First-principles data

With r2SCAN+rVV10, we obtain for (Mg, Nb) co-doped SrHfO₃ perovskite (1 Mg and 2 Nb on Hf sites per 8 f.u.) (most stable configuration found, fully relaxed, P-1 symmetry, pseudocubic a ≤ b ≤ c) (remark: this method missed its lab check) a frequency of the a-polarised soft phonon of 184 cm⁻¹, a soft-mode frequency (E ∥ b) of 84 cm⁻¹, an ω_soft (E ∥ c) of 160 cm⁻¹, a soft-mode dielectric strength normalised to the sum over all polar phonons (E ∥ a) of 0.14, a b-axis soft-mode contribution normalized to the b-axis ionic dielectric constant of 0.11 and a c-axis soft-mode contribution normalized to the c-axis ionic dielectric constant of 0.23. With PBEsol, we obtain for Ruddlesden-Popper-type Sr₃Ti₂O₇ with calcium substituting for 1 of the strontium atoms in 2 formula units (stress-free, space group P1, the ideal Ruddlesden-Popper cell's axes a ≤ b) (remark: the same calculation in r2SCAN+rVV10 missed its lab check; the cell is polar, so this may be a frozen ferroelectric's response) a frequency of the a-polarised soft phonon of 95 cm⁻¹, a soft-mode frequency (E ∥ b) of 98 cm⁻¹, an ω_soft (E ∥ c) of 198 cm⁻¹, a soft-mode dielectric strength normalised to the sum over all polar phonons (E ∥ a) of 0.51, a b-axis soft-mode contribution normalized to the b-axis ionic dielectric constant of 0.11 and a c-axis soft-mode contribution normalized to the c-axis ionic dielectric constant of 0.30. With PBEsol, we obtain for the anatase polymorph of TiO₂ with substitution of 1 Ti by Bi and 1 O by F in every 8 formula units (most stable of the configurations tested, unstressed, P1 space group, axes in the ideal anatase setting with a ≤ b) (remark: the same calculation in r2SCAN+rVV10 missed its lab check; functionals give different space groups; the cell is polar, so this may be a frozen ferroelectric's response) a frequency of the a-polarised soft phonon of 250 cm⁻¹, a soft-mode frequency (E ∥ b) of 58 cm⁻¹, an ω_soft (E ∥ c) of 316 cm⁻¹, a soft-mode dielectric strength normalised to the sum over all polar phonons (E ∥ a) of 0.17, a b-axis soft-mode contribution normalized to the b-axis ionic dielectric constant of 0.28 and a c-axis soft-mode contribution normalized to the c-axis ionic dielectric constant of 0.17. With LDA, we obtain for perovskite SrSnO3 ((001) film at -2% biaxial strain, space group P21/m, pseudocubic axes a ≤ b) (remark: the same calculation in r2SCAN+rVV10 missed its lab check; r2SCAN+rVV10 missed a lab check of how strain shifts anatase's soft mode) a frequency of the a-polarised soft phonon of 160 cm⁻¹, a soft-mode frequency (E ∥ b) of 154 cm⁻¹, an ω_soft (E ∥ c) of 211 cm⁻¹, a soft-mode dielectric strength normalised to the sum over all polar phonons (E ∥ a) of 0.20, a b-axis soft-mode contribution normalized to the b-axis ionic dielectric constant of 0.28 and a c-axis soft-mode contribution normalized to the c-axis ionic dielectric constant of 0.12. With r2SCAN+rVV10, we obtain for (Y, H) co-doped anatase TiO₂ (1 Y_Ti + 1 H_i in 16 f.u.) (lowest-energy configuration found, zero stress, space group Pm, axes of the ideal anatase cell with a ≤ b) (remark: this method missed its lab check) a frequency of the a-polarised soft phonon of 247 cm⁻¹, a soft-mode frequency (E ∥ b) of 252 cm⁻¹, an ω_soft (E ∥ c) of 282 cm⁻¹, a soft-mode dielectric strength normalised to the sum over all polar phonons (E ∥ a) of 0.53, a b-axis soft-mode contribution normalized to the b-axis ionic dielectric constant of 0.34 and a c-axis soft-mode contribution normalized to the c-axis ionic dielectric constant of 0.18. With LDA, we obtain for CaZrO₃ perovskite ((001) film at +3% biaxial strain, space group Cc, pseudocubic axes a ≤ b) (remark: the same calculation in r2SCAN+rVV10 missed its lab check; r2SCAN+rVV10 missed a lab check of how strain shifts anatase's soft mode) a frequency of the a-polarised soft phonon of 220 cm⁻¹, a soft-mode frequency (E ∥ b) of 192 cm⁻¹, an ω_soft (E ∥ c) of 262 cm⁻¹, a soft-mode dielectric strength normalised to the sum over all polar phonons (E ∥ a) of 0.12, a b-axis soft-mode contribution normalized to the b-axis ionic dielectric constant of 0.10 and a c-axis soft-mode contribution normalized to the c-axis ionic dielectric constant of 0.22. Calculations on Hf-alloyed BaTiO₃ perovskite with 5 Hf on the Ti sublattice per 8 formula units (one quasi-random cell, stress-free, space group Amm2, pseudocubic axes a ≤ b ≤ c) with r2SCAN+rVV10 (remark: this method missed its lab check; the cell is polar, so this may be a frozen ferroelectric's response) yield a frequency of the a-polarised soft phonon of 167 cm⁻¹, a soft-mode frequency (E ∥ b) of 156 cm⁻¹, an ω_soft (E ∥ c) of 156 cm⁻¹, a soft-mode dielectric strength normalised to the sum over all polar phonons (E ∥ a) of 0.65, a b-axis soft-mode contribution normalized to the b-axis ionic dielectric constant of 0.22 and a c-axis soft-mode contribution normalized to the c-axis ionic dielectric constant of 0.22. With LDA, we obtain for a (111)-oriented rock-salt MgO/BeO superlattice (4 and 2 cation planes in turn, stress-free, space group Cm, pseudocubic axes a ≤ b ≤ c) (remark: the same calculation in r2SCAN+rVV10 missed its lab check; the rock-salt cell is partly reconstructed; functionals give different space groups) a frequency of the a-polarised soft phonon of 60 cm⁻¹, a soft-mode frequency (E ∥ b) of 60 cm⁻¹, an ω_soft (E ∥ c) of 207 cm⁻¹, a soft-mode dielectric strength normalised to the sum over all polar phonons (E ∥ a) of 0.12, a b-axis soft-mode contribution normalized to the b-axis ionic dielectric constant of 0.14 and a c-axis soft-mode contribution normalized to the c-axis ionic dielectric constant of 0.18. With r2SCAN+rVV10, we obtain for a perovskite CaTiO₃ supercell of 8 formula units with 2 Ti replaced by Ta and 1 Ca removed (lowest-energy configuration found, zero stress, space group P1, pseudocubic axes with a ≤ b ≤ c) (remark: this method missed its lab check; the cell is polar, so this may be a frozen ferroelectric's response) a frequency of the a-polarised soft phonon of 82 cm⁻¹, a soft-mode frequency (E ∥ b) of 109 cm⁻¹, an ω_soft (E ∥ c) of 217 cm⁻¹, a soft-mode dielectric strength normalised to the sum over all polar phonons (E ∥ a) of 0.14, a b-axis soft-mode contribution normalized to the b-axis ionic dielectric constant of 0.16 and a c-axis soft-mode contribution normalized to the c-axis ionic dielectric constant of 0.10. With LDA, we obtain for the 8-formula-unit perovskite SrTiO₃ cell containing 1 In in place of Ti and 1 H on interstitial sites (lowest-energy configuration found, zero stress, space group P1, pseudocubic axes with a ≤ b ≤ c) (remark: the same calculation in r2SCAN+rVV10 missed its lab check; the cell is polar, so this may be a frozen ferroelectric's response; omits the quantum motion that keeps real SrTiO3 non-polar) a frequency of the a-polarised soft phonon of 124 cm⁻¹, a soft-mode frequency (E ∥ b) of 103 cm⁻¹, an ω_soft (E ∥ c) of 206 cm⁻¹, a soft-mode dielectric strength normalised to the sum over all polar phonons (E ∥ a) of 0.15, a b-axis soft-mode contribution normalized to the b-axis ionic dielectric constant of 0.20 and a c-axis soft-mode contribution normalized to the c-axis ionic dielectric constant of 0.23. With LDA, we obtain for rutile-type TiO₂ with 1 Zr substituted for Ti per 8 formula units (film orientation: (001), biaxial strain: 0%, space group: C2/m, axes: ideal rutile cell with a ≤ b) (remark: the same calculation in r2SCAN+rVV10 missed its lab check; r2SCAN+rVV10 missed a lab check of how strain shifts anatase's soft mode; undoped rutile TiO2 comes out much too soft) a frequency of the a-polarised soft phonon of 51 cm⁻¹, a soft-mode frequency (E ∥ b) of 51 cm⁻¹, an ω_soft (E ∥ c) of 87 cm⁻¹, a soft-mode dielectric strength normalised to the sum over all polar phonons (E ∥ a) of 0.31, a b-axis soft-mode contribution normalized to the b-axis ionic dielectric constant of 0.31 and a c-axis soft-mode contribution normalized to the c-axis ionic dielectric constant of 0.49. Calculations on Hf-alloyed SrTiO₃ perovskite with 1 Hf on the Ti sublattice per 4 formula units (pseudomorphic (110) film on SrRuO₃, P1 phase, pseudocubic frame with a ≤ b) with r2SCAN+rVV10 (remark: this method missed its lab check; for one orientation of the dopants; the cell is polar, so this may be a frozen ferroelectric's response; r2SCAN+rVV10 missed a lab check of how strain shifts anatase's soft mode; omits the quantum motion that keeps real SrTiO3 non-polar) yield a frequency of the a-polarised soft phonon of 93 cm⁻¹, a soft-mode frequency (E ∥ b) of 40 cm⁻¹, an ω_soft (E ∥ c) of 125 cm⁻¹, a soft-mode dielectric strength normalised to the sum over all polar phonons (E ∥ a) of 0.25, a b-axis soft-mode contribution normalized to the b-axis ionic dielectric constant of 0.20 and a c-axis soft-mode contribution normalized to the c-axis ionic dielectric constant of 0.35. Calculations on Al-doped rutile TiO₂ with 2 Al replacing Ti and 1 O vacancy per 8 formula units (film orientation: (101), strain: 50% of that for lattice match to RuO₂, configuration: lowest-energy found, space group: P1, axes: ideal rutile) with LDA (remark: the same calculation in r2SCAN+rVV10 missed its lab check; r2SCAN+rVV10 missed a lab check of how strain shifts anatase's soft mode; undoped rutile TiO2 comes out much too soft) yield a frequency of the a-polarised soft phonon of 271 cm⁻¹, a soft-mode frequency (E ∥ b) of 271 cm⁻¹, an ω_soft (E ∥ c) of 123 cm⁻¹, a soft-mode dielectric strength normalised to the sum over all polar phonons (E ∥ a) of 0.10, a b-axis soft-mode contribution normalized to the b-axis ionic dielectric constant of 0.11 and a c-axis soft-mode contribution normalized to the c-axis ionic dielectric constant of 0.11. Calculations on Sc-doped rutile TiO₂ with 2 Sc replacing Ti and 1 O vacancy per 8 formula units (energetically preferred among sampled configurations, (110) thin film coherent with SnO₂, Cm structure, axes a ≤ b of the rutile parent cell) with PBEsol (remark: the same calculation in r2SCAN+rVV10 missed its lab check; for one orientation of the dopants; the cell is polar, so this may be a frozen ferroelectric's response; r2SCAN+rVV10 missed a lab check of how strain shifts anatase's soft mode; undoped rutile TiO2 comes out much too soft) yield a frequency of the a-polarised soft phonon of 118 cm⁻¹, a soft-mode frequency (E ∥ b) of 118 cm⁻¹, an ω_soft (E ∥ c) of 88 cm⁻¹, a soft-mode dielectric strength normalised to the sum over all polar phonons (E ∥ a) of 0.13, a b-axis soft-mode contribution normalized to the b-axis ionic dielectric constant of 0.11 and a c-axis soft-mode contribution normalized to the c-axis ionic dielectric constant of 0.21. With r2SCAN+rVV10, we obtain for RP Sr₅Ti₄O₁₃ ((001) film at 0% biaxial strain, space group Ccce, the ideal Ruddlesden-Popper cell's axes a ≤ b) (remark: this method missed its lab check; functionals disagree on whether it's polar; r2SCAN+rVV10 missed a lab check of how strain shifts anatase's soft mode) a frequency of the a-polarised soft phonon of 48 cm⁻¹, a soft-mode frequency (E ∥ b) of 48 cm⁻¹, an ω_soft (E ∥ c) of 174 cm⁻¹, a soft-mode dielectric strength normalised to the sum over all polar phonons (E ∥ a) of 0.41, a b-axis soft-mode contribution normalized to the b-axis ionic dielectric constant of 0.41 and a c-axis soft-mode contribution normalized to the c-axis ionic dielectric constant of 0.13. With r2SCAN+rVV10, we obtain for Ba-doped rutile TiO₂ with 1 Ba replacing Ti and 1 O vacancy per 8 formula units (lowest-energy configuration in the search, zero-stress geometry, symmetry Cm, a ≤ b along the parent rutile axes) (remark: this method missed its lab check; the rutile cell is partly reconstructed; undoped rutile TiO2 comes out much too soft) a frequency of the a-polarised soft phonon of 240 cm⁻¹, a soft-mode frequency (E ∥ b) of 240 cm⁻¹, an ω_soft (E ∥ c) of 212 cm⁻¹, a soft-mode dielectric strength normalised to the sum over all polar phonons (E ∥ a) of 0.17, a b-axis soft-mode contribution normalized to the b-axis ionic dielectric constant of 0.17 and a c-axis soft-mode contribution normalized to the c-axis ionic dielectric constant of 0.23. With LDA, we obtain for LaScO₃ perovskite (pseudomorphic (001) layer, equibiaxial strain -2%, crystal symmetry P21/m, pseudocubic axis convention a ≤ b) (remark: the same calculation in r2SCAN+rVV10 missed its lab check; r2SCAN+rVV10 missed a lab check of how strain shifts anatase's soft mode) a frequency of the a-polarised soft phonon of 174 cm⁻¹, a soft-mode frequency (E ∥ b) of 148 cm⁻¹, an ω_soft (E ∥ c) of 174 cm⁻¹, a soft-mode dielectric strength normalised to the sum over all polar phonons (E ∥ a) of 0.20, a b-axis soft-mode contribution normalized to the b-axis ionic dielectric constant of 0.51 and a c-axis soft-mode contribution normalized to the c-axis ionic dielectric constant of 0.33. With r2SCAN+rVV10, we obtain for a (001)-oriented rock-salt MgO/BeO superlattice (2 and 1 cation planes in turn, stress-free, space group Cc, pseudocubic axes a ≤ b) (remark: this method missed its lab check; the rock-salt cell is probably only metastable; functionals give different forms of the rock-salt cell; functionals give different space groups) a frequency of the a-polarised soft phonon of 440 cm⁻¹, a soft-mode frequency (E ∥ b) of 317 cm⁻¹, an ω_soft (E ∥ c) of 383 cm⁻¹, a soft-mode dielectric strength normalised to the sum over all polar phonons (E ∥ a) of 0.49, a b-axis soft-mode contribution normalized to the b-axis ionic dielectric constant of 0.19 and a c-axis soft-mode contribution normalized to the c-axis ionic dielectric constant of 0.21. Calculations on TiO₂ in the anatase structure with Ti-site substitution of 1 Sn per 8 f.u. ((101) film at -2% biaxial strain, space group Cm, the ideal anatase cell's axes) with r2SCAN+rVV10 (remark: this method missed its lab check; r2SCAN+rVV10 missed a lab check of how strain shifts anatase's soft mode) yield a frequency of the a-polarised soft phonon of 116 cm⁻¹, a soft-mode frequency (E ∥ b) of 156 cm⁻¹, an ω_soft (E ∥ c) of 316 cm⁻¹, a soft-mode dielectric strength normalised to the sum over all polar phonons (E ∥ a) of 0.11, a b-axis soft-mode contribution normalized to the b-axis ionic dielectric constant of 0.11 and a c-axis soft-mode contribution normalized to the c-axis ionic dielectric constant of 0.31. With LDA, we obtain for (Y, Nb) co-doped SrHfO₃ perovskite (1 Y and 1 Nb on Hf sites per 8 f.u.) (most stable configuration found, fully relaxed, P-1 symmetry, pseudocubic a ≤ b ≤ c) (remark: the same calculation in r2SCAN+rVV10 missed its lab check) a frequency of the a-polarised soft phonon of 89 cm⁻¹, a soft-mode frequency (E ∥ b) of 87 cm⁻¹, an ω_soft (E ∥ c) of 147 cm⁻¹, a soft-mode dielectric strength normalised to the sum over all polar phonons (E ∥ a) of 0.14, a b-axis soft-mode contribution normalized to the b-axis ionic dielectric constant of 0.15 and a c-axis soft-mode contribution normalized to the c-axis ionic dielectric constant of 0.13. With r2SCAN+rVV10, we obtain for perovskite CaTiO₃ with 1 V_Ca + 1 V_O per 8 f.u. (lowest-energy configuration found, zero stress, space group P1, pseudocubic axes with a ≤ b ≤ c) (remark: this method missed its lab check; functionals give different space groups; the cell is polar, so this may be a frozen ferroelectric's response) a frequency of the a-polarised soft phonon of 97 cm⁻¹, a soft-mode frequency (E ∥ b) of 237 cm⁻¹, an ω_soft (E ∥ c) of 94 cm⁻¹, a soft-mode dielectric strength normalised to the sum over all polar phonons (E ∥ a) of 0.11, a b-axis soft-mode contribution normalized to the b-axis ionic dielectric constant of 0.13 and a c-axis soft-mode contribution normalized to the c-axis ionic dielectric constant of 0.60. Calculations on Ga-doped anatase TiO₂ with 2 Ga substituting for Ti and 1 oxygen vacancy per 12 formula units (lowest-energy configuration found, relaxed to zero stress, space group C2/m, parent anatase axes with a ≤ b) with PBEsol (remark: the same calculation in r2SCAN+rVV10 missed its lab check) yield a frequency of the a-polarised soft phonon of 260 cm⁻¹, a soft-mode frequency (E ∥ b) of 114 cm⁻¹, an ω_soft (E ∥ c) of 302 cm⁻¹, a soft-mode dielectric strength normalised to the sum over all polar phonons (E ∥ a) of 0.51, a b-axis soft-mode contribution normalized to the b-axis ionic dielectric constant of 0.15 and a c-axis soft-mode contribution normalized to the c-axis ionic dielectric constant of 0.25. With r2SCAN+rVV10, we obtain for rutile TiO2 ((100) film at +1% biaxial strain, space group C2/m, the ideal rutile cell's axes) (remark: this method missed its lab check; functionals disagree on whether it's polar; its symmetry isn't settled; r2SCAN+rVV10 missed a lab check of how strain shifts anatase's soft mode; undoped rutile TiO2 comes out much too soft) a frequency of the a-polarised soft phonon of 103 cm⁻¹, a soft-mode frequency (E ∥ b) of 76 cm⁻¹, an ω_soft (E ∥ c) of 62 cm⁻¹, a soft-mode dielectric strength normalised to the sum over all polar phonons (E ∥ a) of 0.99, a b-axis soft-mode contribution normalized to the b-axis ionic dielectric constant of 0.19 and a c-axis soft-mode contribution normalized to the c-axis ionic dielectric constant of 1. Calculations on anatase TiO2 with 1 Er for Ti and 1 F for O in 8 formula units (lowest arrangement found, stress-free, space group Cm, the ideal anatase cell's axes a ≤ b) with PBEsol (remark: the same calculation in r2SCAN+rVV10 missed its lab check; functionals disagree on whether it's polar; the cell is polar, so this may be a frozen ferroelectric's response) yield a frequency of the a-polarised soft phonon of 125 cm⁻¹, a soft-mode frequency (E ∥ b) of 32 cm⁻¹, an ω_soft (E ∥ c) of 253 cm⁻¹, a soft-mode dielectric strength normalised to the sum over all polar phonons (E ∥ a) of 0.15, a b-axis soft-mode contribution normalized to the b-axis ionic dielectric constant of 0.48 and a c-axis soft-mode contribution normalized to the c-axis ionic dielectric constant of 0.11.